First-principles data

According to r2SCAN+rVV10, ZnSnBiSb [R3m] has a 5p-projected local density of states at the Fermi level per eV per antimony atom of 0.11.

According to DFT-r2SCAN, tetragonal TiNi$_{9}$Sb$_{2}$ [P4/mmm, tetragonal] has a worst-axis ρ$_{0λ}$ of 33.7 ×10⁻¹⁶ Ω m².

According to r2SCAN+rVV10, triclinic C$_{24}$H$_{26}$Cr [P$\bar{1}$, triclinic] has an energy above the hull (EAH) of 122 meV/atom, an atomisation energy per atom of 4.94 eV per atom and a ρ of 1.33 g/cm³.

At the r2SCAN+U level, monoclinic CaLaAgFeO$_{6}$ [Pc, monoclinic] shows a d ln M/d ln V of 0.12 and a bulk modulus of 87.4 GPa.

According to DFT-r2SCAN, orthorhombic Nb$_{2}$Ni$_{3}$Rh$_{3}$ [Pmmm, orthorhombic] has a mean atomic volume of 13.3 Å^3/atom.

According to DFT-r2SCAN, the Mössbauer signal from 121Sb nuclei in cubic NaBa$_{4}$Sb$_{3}$O$_{12}$ [Im$\bar{3}$m, cubic] has an isomer shift at Sb nuclei (InSb standard) of 6.97 mm/s, a signed quadrupole coupling constant (QCC) of Sb of 14.46 mm/s, a principal component of the electric field gradient at the antimony site of -33.0 ×10²¹ V/m² and an EFG asymmetry (Sb) of 0.00.

At the DFT-r2SCAN level, orthorhombic La$_{2}$PtCu$_{3}$ [Pmm2, orthorhombic] shows a Cu 3d electron count per atom (filled states) of 9.7 and an occupied Cu 3d band centre relative to E$_{F}$ of -3.09 eV.

At the DFT-r2SCAN level, orthorhombic Y$_{2}$UO$_{6}$ [Immm, orthorhombic] shows an Y 4d electron count per atom (filled states) of 1.1, a normalized first moment of the occupied Y 4d projected density of states about the VBM of -2.80 eV, a U 6d electron count per atom (filled states) of 1.5, a normalized first moment of the occupied U 6d projected density of states about the VBM of -3.70 eV, a U 5f electron count per atom (filled states) of 2.4 and a normalized first moment of the occupied U 5f projected density of states about the VBM of -1.90 eV.

According to DFT-r2SCAN, rhombohedral BaPdAg$_{2}$In$_{4}$ [R$\bar{3}$m, rhombohedral] has a real part of the dielectric constant at a wavelength of 633 nm of -3.9 and a dielectric loss factor ε″ at 633 nm wavelength of 21.

At the DFT-HSE06 level, monoclinic ZnMnAs$_{2}$O$_{7}$ [P2$_{1}$/c, monoclinic] shows a computed bandgap of 3.10 eV.

At the DFT-r2SCAN level, Mg4PdAgAu2 [R-3m] shows a density of states at the Fermi level of 0.24 per eV per atom.

At the DFT-r2SCAN level, tetragonal Ca$_{2}$AgSn$_{8}$ [P4/mmm, tetragonal] shows a compression modulus of 50 GPa.

According to DFT-r2SCAN, tetragonal Ti$_{3}$Rh$_{4}$Au [P4/mmm, tetragonal] has a mean imaginary dielectric constant ε₂ due to interband transitions at wavelengths of 800 to 2500 nm of 37.

At the DFT-r2SCAN level, cubic Mg$_{2}$ZrPt [F$\bar{4}$3m, cubic] shows an elastic tensor component C$_{11}$ of 150 GPa, an elastic tensor component C$_{12}$ of 90.4 GPa and an elastic tensor component C$_{44}$ of 84.4 GPa.

According to DFT-r2SCAN, Y2CoRh [P4/mmm] has a total magnetic moment per atom of 0.00 μ_B/atom.

According to DFT-r2SCAN, monoclinic Ca$_{3}$Au$_{4}$Si$_{2}$ [C2/m, monoclinic] has a hyperbolic spectral bandwidth Δ(ħω) of 0.00 eV and a mean imaginary dielectric constant ε₂ due to interband transitions at wavelengths of 800 to 2500 nm of 37.